DFT results

compound & case & functional & remark & result \\
\hline
InGaZnO$_{4}$ (amorphous, quench rate = 3 K/ps) & O atom (bonded to 2 In, 1 Ga and 1 Zn; 3.74 Å from the defect) at an O vacancy (charge +2; the missing O was bonded to 2 In, 1 Ga and 1 Zn; nearest metals In at 2.3 Å, Zn at 2.4 Å, In at 2.4 Å, Ga at 2.7 Å and Zn at 3.2 Å) & LAK on r2SCAN geometries & such values missed their lab check; a learned potential made the glass & NQCC C_Q for ¹⁷O 3.78 MHz \\
methylated a-SiO$_{2}$ (SiOCH model) with 2.8 Si-CH$_{3}$ and 1.4 OH per nm² & reaction OH* + OctPO3H2 → C8H18O3P* + H2O (OctPO3H2 = octylphosphonic acid), 2.90 nm² cell, gas at 10 Pa & transition-state theory on HSE06-D3(BJ)//r2SCAN+rVV10 & r2SCAN+rVV10 missed its lab check on sticking probabilities; one patch of a glass that a learned potential made; the slab may have a lower form & Arrhenius E$_{a}$ of the reaction from the adsorbed state at 250 °C 0.87 eV; log10 of the rate constant from the adsorbed state in s⁻¹ at 250 °C 3.2; log k$_{b}$ (base 10, backward reaction, s⁻¹) at 250 °C 7.8; log10 of the reactive uptake coefficient at 250 °C -3.0 \\